First-principles data

Compound & Space group & Case & Method & Remark & Result \\
\hline
free-standing rutile (P42/mnm) TiO$_{2}$(110) slab with 4 cation layers & - & 2×1 cell, with 1 × (O replaced by 2 F) on each face per 38 Å² cell & one-shot HSE06 on r2SCAN+rVV10 orbitals and geometries & this method missed its lab check; the k-mesh can miss a band edge & ionisation energy (from the bulk band edge, mean of both faces) 8.75 eV \\
reaction cymene* → cyclo[C(CH(CH2)(CH3))CHCHC(CH3)CHCH]* + H* on Ru(10-15) & - & cymene: p-cymene & RPBE//rev-vdW-DF2 & - & activation barrier from the adsorbed reactant 0.49 eV; energy of the transition state relative to the gas-phase reactant -0.15 eV \\
substitutional Cl at the O site in amorphous InGaZnO$_{4}$ & - & E$_{F}$ at CBM, vs. ½Cl$_{2}$ and ½O$_{2}$, original O-site coordination: 1 Zn (1.96 Å) + 2 In (2.03, 2.08 Å) & HSE06 (relaxed in HSE06) & a learned potential made the glass; not checked against measurements; one site in one model & formation energy (charge +1) 1.44 eV \\
the gas-phase dissociation ScCl2I → ScCl2 + I & - & - & B2GP-PLYP-D3(BJ)//ωB97X-D3(BJ) & not checked against measurements & bond dissociation energy at 0 K 3.90 eV \\
loss of one I atom from adsorbed SiI$_{3}$CH$_{3}$ to the surface, forming SiI$_{2}$CH$_{3}$* and I*, on Si-terminated Mo$_{3}$Si(110) & - & - & RPBE//rev-vdW-DF2 & not checked against measurements & reaction energy (each species adsorbed separately) -0.70 eV \\
the aqueous oxidation of the Ge-Si bond of Ge(GeH3)2(OH)-SiH3 (a cluster model of SiGe) by HO2⁻ & - & 3 further explicit waters, etchant at 1 mol/L, multistep oxidation & ωB97M-V/SMD//B3LYP-D4 & this method missed its lab check & Gibbs energy of the reactant complex relative to the separated reactants (25 °C) 11.1 kJ/mol; Gibbs energy of the first transition state relative to the separated reactants (Si-O forms, 25 °C) 28.2 kJ/mol; Gibbs energy of the first intermediate relative to the separated reactants (with the bond whole, 25 °C) 7.7 kJ/mol; Gibbs energy of the second intermediate relative to the separated reactants (with the bond broken and nothing in its place, 25 °C) -6.7 kJ/mol; Gibbs energy of the third transition state relative to the separated reactants (Ge-O forms and O-O breaks, 25 °C) 23.4 kJ/mol; Gibbs energy of the product complex relative to the separated reactants (25 °C) -444.0 kJ/mol \\
SiCl$_{4}$ on clean β-Ga$_{2}$O$_{3}$(010) & - & non-dissociative adsorption, θ = 0.73 nm⁻² & r2SCAN+rVV10 & the surface is metastable, as it has a lower form; at best metastable, as a reacted form is lower in r2SCAN+rVV10 & net Bader charge on the adsorbate 0.19 e; vacuum level shift on adsorption 0.69 eV \\
monoclinic (P21/c) HfO2 & - & clamped to the polar phase's (011) plane at +3% biaxial strain, in its own lowest orientation & r2SCAN+rVV10 & not checked against measurements & shortest edge of the pseudocubic cell 4.894 Å; middle edge of the pseudocubic cell 5.036 Å; longest edge of the pseudocubic cell 5.388 Å \\
Ir & Fm-3m & in compression along [100], other stresses relaxed & RPBE & not checked against measurements; in r2SCAN an instability sets in before the peak & ideal compressive strength (first peak of the true stress) 50.9 GPa; engineering compressive strain at the peak stress 14 % \\
gaseous Ni(CO)2(py) & - & name: dicarbonyl(pyridine)nickel & ωB97M-V without VV10//ωB97X-D3(BJ) & - & dipole moment 6.99 D \\
W_2 cluster on fluorinated α-Al$_{2}$O$_{3}$(0001) (15.3 bridging F/nm²) & - & without surface reaction & HSE06+D3(BJ)//r2SCAN+rVV10 & the same calculation in r2SCAN+rVV10 missed its lab check; the flat form isn't level & energy of the heaped or upright form less the flat-lying form 0.02 eV \\
amorphous SiO$_{2}$ with a surface F coverage of 4.1 nm⁻² & - & etch step (*O)2SiF2 + H2O(g) → (*O)SiF2(OH) + *OH (H2O breaking the Si-O back bond), reacting Si: initial d(Si-F) = 1.56, 1.58 Å, d(Si-O) = 1.60, 1.61 Å, 1.61 Å bond broken, 1.45 nm² supercell & r2SCAN+rVV10 & one patch of a glass that a learned potential made; one site of one small amorphous model; the surface is metastable, as it has a lower form; charges from the smooth valence density & total Bader charge of the atoms that came from the gas (at the transition state) -0.03 e; total Bader charge of the atoms that came from the gas (with the products adsorbed) -0.10 e \\
ClF$_{3}$ on a (2×1)-O overlayer at threefold hollows on Mo(110), θ_O = 1/2 ML & - & coverage 0.89 per nm², reacted: split into Cl (on Mo) and 3 × F (on Mo), 3 Cl-F bonds opened & vdW-DF2 & - & shortest bond from adsorbate Cl to surface Mo 2.54 Å \\
reaction AlH(CF$_{3}$)(g) → AlH(g) + CF$_{3}$(g) & - & - & r2SCAN-D4//ωB97X-D3(BJ) & not checked against measurements & bond dissociation energy at 0 K 2.00 eV \\
wurtzite zinc oxide & P6$_{3}$mc & carbon interstitial ($\mathrm{C_{i}}$) & DD-RSH-CAM & a lower state may be missing; a further charge may be stable; this method missed its lab check & highest stable charge 4 e; lowest stable charge 0.00 e \\
beta-silicon nitride & P6$_{3}$/m & nitrogen-on-silicon antisite ($\mathrm{N_{Si}}$), charge +2, Cs symmetry, local vibrational mode: the 2nd highest of 4 & PBEsol at r2SCAN's lattice & may lie within the host's longitudinal optical band & harmonic wavenumber 1152 cm-1 \\